Simulation summary

When the (100) surface of Fe6CoAl in P4/mmm is calculated with r2SCAN, the E_surf is 2.42 J m⁻².

When the (100) face of Y₂IrO₆ in P2₁2₁2₁, #19 is calculated with r2SCAN, the E_surf is 1.05 J m⁻².

We ran r2SCAN on the (001) face of CrMnSi₂ in P2₁, #4 and found that its E_surf is 1.97 J m⁻².

When the (100) face of CsHSeO₄ in P2₁/c, #14 is calculated with r2SCAN, the E_surf is 0.11 J m⁻².

We ran r2SCAN on the (111) face of YScO₃ in Ibca, #73 and found that its E_surf is 1.04 J m⁻².

When the (110) face of AgAlTeSe in I2₁2₁2₁, #24 is calculated with r2SCAN, the E_surf is 0.35 J m⁻².

We ran r2SCAN+rVV10 on the (010) face of GaSe₂ in P1̄, #2 and found that its E_surf is 0.15 J m⁻².

We ran r2SCAN on the (110) face of Ta₂SbO₆F in Imma, #74 (remark: perhaps lowered by a distortion) and found that its E_surf is 0.35 J m⁻².

We ran r2SCAN on the (331) face of MnNi₆Al in Fm3̄m, #225 and found that its E_surf is 2.42 J m⁻².

When the (011̄) face of ordered AuBr₀.₅Cl₁.₅ in P1̄, #2 is calculated with r2SCAN+rVV10, the E_surf is 0.25 J m⁻².

We ran r2SCAN+U on the (100) face of Y₅V₂O₁₂ in P1̄, #2 and found that its E_surf is 1.24 J m⁻².

When the (112) surface of SrCaPb6 in P4/mmm is calculated with r2SCAN, the E_surf is 0.47 J m⁻².

When the (101̄1) face of Ti₅Sn₃ in P6₃/mcm, #193 is calculated with r2SCAN (remark: perhaps lowered by a distortion), the E_surf is 1.67 J m⁻².

When the (202̄1) face of 413 MAX phase AlTi₄N₃ is calculated with r2SCAN, the E_surf is 2.36 J m⁻².

We ran r2SCAN on the (130) surface of CsBeScSe3 in Cmcm and found that its E_surf is 0.24 J m⁻².

When the (001) face of CaB₂C₂ in I4/mcm, #140 is calculated with r2SCAN+rVV10, the E_surf is 1.57 J m⁻².